At the r²SCAN level, neutral interstitial boron (Bᵢ) in Nb₅Si₄ (P6₃/mcm) (36-atom supercell) shows a largest atomic shift in the host crystal of 0.369 Å.